La$_{3}$GaCrS$_{7}$ (P6$_{3}$)
functional: r²SCAN
total magnetic moment per atom: 0.00 Bohr magnetons per atom

MgIrGa (I2$_{1}$2$_{1}$2$_{1}$)
functional: r²SCAN
Ir 5d electron count per atom (filled states): 8.3
centroid of the occupied Ir 5d PDOS (E$_{F}$ = 0): -2.77 eV
Ga 4s electron count per atom (filled states): 1.2
centroid of the occupied Ga 4s PDOS (E$_{F}$ = 0): -7.62 eV
Ga 4p electron count per atom (filled states): 2.6
centroid of the occupied Ga 4p PDOS (E$_{F}$ = 0): -4.20 eV

ScAu4In (C2/m)
functional: r²SCAN
CIELAB lightness L*: 82
colour parameter a*: 0.00
CIELAB b*: 5
chroma C*: 5

Y$_{2}$Fe$_{3}$ (Cmce)
functional: r²SCAN
electric field gradient V$_{zz}$ at Y: 5.06 ×10²¹ V/m²
η$_{Q}$(Y): 0.58